Simulation summary

SiO2/Si(111) interface, Si dangling bond (backed by three Si, a centre of the Pb family) near the interface, Si side of interface 2, d = 0.8 Å
functional: HSE06
remark: one site in one model
net spin moment (charge state 0): 1 μB
length of the Si atom's shortest bond, to Si (charge state 0): 2.328 Å
intrinsic atomic orbital (IAO) charge of the Si atom (charge state 0): -0.01 e
largest Hirshfeld spin of one atom, on Si (charge state 0): 0.59 μB

As on Ga's site with added H near the interface of Al2O3 on As-terminated In0.5Ga0.5As(001), top interface Al2O3/In0.5Ga0.5As(001) with As termination, no. 1, 8.3 Å on the In0.5Ga0.5As side
functional: HSE06
remark: one site in one model; the passivant doesn't stay bonded at the defect
net spin moment (charge state +1): 0.00 μB

O vacancy in the near-interface region of amorphous HfO2 on a single MoS2 layer, z = 5.2 Å into a-HfO2 (z = 0 at interface 1), bonding neighbors: 4 Hf
functional: HSE06+D3(BJ)
remark: one site in one model
net spin moment (charge state +2): 0.00 μB
shortest distance across the vacancy, Hf-Hf (charge state +2): 3.54 Å

a Ge dangling bond (backed by three Ge) near the interface of GeO2 on Ge(001) (model 2), 0.0 Å into the Ge from interface 2
functional: HSE06
remark: one site in one model
net spin moment (charge state +1): 0.00 μB
length of the Ge atom's shortest bond, to Ge (charge state +1): 2.44 Å
intrinsic atomic orbital (IAO) charge of the Ge atom (charge state +1): 0.16 e

oxygen vacancy near the a-Al2O3/a-InGaZnO4 interface, z = 6.4 Å into a-InGaZnO4 (z = 0 at interface 1), bonding neighbors: 2 In, 2 Zn
functional: HSE06
remark: one site in one model; the defect moves or rebonds away from this site
net spin moment (charge state +2): 0.00 μB
shortest distance across the vacancy, Zn-In (charge state +2): 3.19 Å

extra carbon atom in an interstitial position near the SiO2/SiC(11-20) boundary (4H polytype), interface 1, 0.9 Å inside the a-SiO2, the +2 charge state binding to 1 C and 2 Si, the -2 state to 1 C and 2 Si
functional: HSE06
remark: one site in one model
net spin moment (charge state 0): 0.00 μB
length of the C atom's shortest bond, to O (charge state 0): 1.207 Å
intrinsic atomic orbital (IAO) charge of the C atom (charge state 0): -0.14 e

complex of added fluorine and a trivalent carbon center (back-bonded to three Si) near the interface in Al2O3-covered 4H-SiC(0001), depth 1.0 Å in the 4H-SiC, Al2O3 on C-face (000-1), interface 2
functional: HSE06
remark: one site in one model; the passivant doesn't stay bonded at the defect; the defect moves or rebonds away from this site
net spin moment (charge state -1): 1 μB
length of the F atom's shortest bond, to Al (charge state -1): 1.872 Å
intrinsic atomic orbital (IAO) charge of the F atom (charge state -1): -0.50 e
largest Hirshfeld spin of one atom, on C (charge state -1): 0.60 μB

interstitial H near the interface of amorphous HfO2 on amorphous SiO2, 2.5 Å into the amorphous SiO2 from interface 2, bonded to 1 O at charge +1, bonded to 1 Si at charge -1
functional: HSE06
remark: one site in one model
net spin moment (charge state +1): 0.00 μB
length of the H atom's shortest bond, to O (charge state +1): 0.965 Å
intrinsic atomic orbital (IAO) charge of the H atom (charge state +1): 0.43 e

oxygen vacancy near the a-HfO2/a-In2O3 interface, z = 4.2 Å into a-In2O3 (z = 0 at interface 2), bonding neighbors: 4 In
functional: HSE06
remark: one site in one model; the defect moves or rebonds away from this site
net spin moment (charge state +2): 0.00 μB
shortest distance across the vacancy, In-In (charge state +2): 3.30 Å

V_O near the Al2O3/Ge(001) interface, depth 3.5 Å in a-Al2O3 from interface 1, top Ge(001) face/Al2O3, site bound to 3 Al
functional: HSE06
remark: one site in one model
net spin moment (charge state +1): 1 μB
shortest distance across the vacancy, Al-Al (charge state +1): 2.83 Å
largest Hirshfeld spin of one atom, on Al (charge state +1): 0.28 μB

oxygen vacancy near the a-HfO2/a-Al2O3 interface, z = 0.5 Å into a-Al2O3 (z = 0 at interface 2), bonding neighbors: 2 Al, 1 Hf
functional: HSE06
remark: one site in one model
net spin moment (charge state 0): 0.00 μB
shortest distance across the vacancy, Al-Hf (charge state 0): 2.90 Å

Se vacancy with added F near the interface of amorphous HfO2 on monolayer WSe2, d = 1.6 Å from interface 1 into ML WSe2
functional: HSE06+D3(BJ)
remark: one site in one model
net spin moment (charge state 0): 1 μB
length of the F atom's shortest bond, to W (charge state 0): 2.151 Å
intrinsic atomic orbital (IAO) charge of the F atom (charge state 0): -0.53 e
largest Hirshfeld spin of one atom, on W (charge state 0): 0.76 μB